Computed values

1. trigonal Fe3RhPt2 [P3m1], fixed Ru3RhPt2 cell: HSE06 hybrid DFT DOS within ~0.2 eV of EF 0.449 states/eV per atom, spin polarisation in the vicinity of the Fermi level -34.96 %, highest spin magnetic moment among all atomic sites 3.357 μB
2. hexagonal CdAl2C [P6_3/mmc], fixed GaAl2C cell: HSE06 hybrid DFT theoretical Eg 0.00 eV